First-principles data

The random-alloy phase of Co0.75Sc0.25Pt3 (space group Pm-3m) was studied in r²SCAN, where its formation energy equals -0.4 eV per atom. monoclinic Y2O3 was studied in r²SCAN, where its formation energy equals -3.8 eV per atom. In experiments on Y2O3 (Ia-3), the formation enthalpy is -1907 kJ/mol (298 K). Within r²SCAN, the random-alloy phase of ZrFeSi0.5P0.5 (space group Pnma) is found to have a formation energy of -0.9 eV per atom. The random-alloy phase of YGe0.233Si0.767 (space group Cmcm) was studied in r²SCAN, where its formation energy equals -0.9 eV per atom. A random alloy of Sc0.7In1.3Ge2O7 (space group C2/m) was studied in r²SCAN (remark: The cell didn't keep the structure that is given, since the atoms of one kind of site moved 0.09 Å together, so its values are those of a distorted form), where its formation energy equals -2.2 eV per atom. The random-alloy phase of ZrS1.256O0.744 (space group P-3m1) was studied in r2SCAN+rVV10 (remark: The cell didn't keep the structure that is given, since its atoms lie 0.35 Å (rms) from their sites, so its values are those of a distorted form), where its formation energy equals -2.4 eV per atom. Within r²SCAN, the random-alloy phase of Gd0.375Y0.625VO4 (space group I4_1/amd) is found to have a formation energy of -3.3 eV per atom. Within r²SCAN, the random-alloy phase of La3Ir0.625Ta0.375O7 (space group Cmcm) is found to have a formation energy of -3.2 eV per atom. Within r2SCAN+rVV10, the random-alloy phase of W0.881Mo0.119S2 (space group P6_3/mmc) is found to have a formation energy of -0.9 eV per atom. Within r²SCAN, the random-alloy phase of Au0.746Ag0.254 (space group Fm-3m) is found to have a formation energy of 0.0 eV per atom. Within r²SCAN, the random-alloy phase of Ba0.7Ca1.3CuO3 (space group Immm) is found to have a formation energy of -2.3 eV per atom. The random-alloy phase of Sr0.5Ba0.5NbO3 (space group Pm-3m) was studied in r²SCAN, where its formation energy equals -3.1 eV per atom. The random-alloy phase of ZnSnAs1.792P0.208 (space group I-42d) was studied in r2SCAN+rVV10, where its formation energy equals -0.2 eV per atom. The random-alloy phase of Ti0.25Ta0.75Fe2 (space group P6_3/mmc) was studied in r²SCAN, where its formation energy equals -0.1 eV per atom. Ba7B4S13 (space group C2/c) was studied in r2SCAN+rVV10, where its formation energy equals -1.8 eV per atom. The random-alloy phase of SrHf0.625Zr0.375O3 (space group I4/mcm) was studied in r²SCAN (remark: The cell didn't keep the structure that is given, since the atoms of one kind of site moved 0.35 Å together, so its values are those of a distorted form), where its formation energy equals -3.6 eV per atom. CuCrS2 (space group R3m) was studied in r²SCAN, where its formation energy equals -0.8 eV per atom. A random alloy of Ni0.75Mg1.25GeO4 (space group Fd-3m) was studied in r2SCAN+U, where its formation energy equals -2.3 eV per atom. The random-alloy phase of Co0.5Ru1.5MnSn (space group Fm-3m) was studied in r²SCAN, where its formation energy equals -0.2 eV per atom. The random-alloy phase of Y1.958Sb0.042O3 (space group Ia-3) was studied in r²SCAN (remark: The cell didn't keep the structure that is given, since the atoms of one kind of site moved 0.13 Å together, so its values are those of a distorted form), where its formation energy equals -3.8 eV per atom. Within r2SCAN+U+rVV10, Tl3Fe2Cl9 (space group P-3m1) is found to have a formation energy of -1.1 eV per atom. Within r2SCAN+rVV10, the random-alloy phase of Cd0.375Zn0.625GeAs2 (space group I-42d) is found to have a formation energy of -0.2 eV per atom. The random-alloy phase of HfSiSe0.5S0.5 (space group P4/nmm) was studied in r2SCAN+rVV10, where its formation energy equals -1.2 eV per atom. Within r2SCAN+rVV10, the random-alloy phase of Ge0.75Sn0.25Se (space group Pnma) is found to have a formation energy of -0.3 eV per atom.